Calculated properties

Crystal & Symmetry & System & Method & Remark & Surface energy γ [J/m²] & measured \\
\hline
(100) ordered Ba$_{0.8}$Sr$_{0.2}$ surface & #87 & slab thickness = 16.2 Å & PET-MAD-S 1.6 (machine-learned potential) & - & 0.4 & - \\
(11$\bar{2}$0) Al1 Fe1 La2 O6 surface & #148 & slab thickness = 8.3 Å & PBE & not the ground state & 0.9 & - \\
(110) In1 Rb1 S2 surface & #122 & slab thickness = 10.4 Å & PBEsol & - & 0.4 & - \\
(110) Co1 Ge1 Ni1 Si1 surface & #25 & slab thickness = 8.9 Å & PBEsol & - & 1.3 & - \\
Cd2SSe & P3m1 & (11-20) surface, 8.4 Å film & PBEsol+D3 & doubtful: it includes the strain energy of another functional's geometry & 0.5 & - \\
(11$\bar{2}$0) As1 I2 K1 Sr2 surface & #187 & slab thickness = 6.7 Å & PBEsol & - & 0.4 & - \\
(100) ordered Zr$_{0.5}$Ti$_{0.5}$O$_2$ surface & #31 & slab thickness = 5.8 Å & PBE & doubtful: it includes the strain energy of another functional's geometry & 0.3 & - \\
(010) Ge1 N4 Si2 surface & #11 & slab thickness = 7.5 Å & LDA & doubtful: it includes the strain energy of another functional's geometry & 2.8 & - \\
(100) ferroelectric orthorhombic zirconium(IV) oxide surface & - & slab thickness = 7.9 Å & PBE & doubtful: it includes the strain energy of another functional's geometry & 1.3 & ZrO2 (monoclinic, P21/c): mean surface energy 1.9 J/m² (surface enthalpy, derived from experimental data) \\
(010) N3 Nb2 Ta1 surface & #38 & slab thickness = 4.4 Å & rev-vdW-DF2 & doubtful: it includes the strain energy of another functional's geometry & 3.4 & - \\
(010) Al2 As1 Ga1 Sb2 surface & #44 & slab thickness = 6.4 Å & PBE & doubtful: it includes the strain energy of another functional's geometry & 0.6 & - \\
(10$\bar{1}$0) Cu5 W1 surface & #182 & slab thickness = 7.8 Å & PET-OMat-S (machine-learned potential) & - & 2.1 & - \\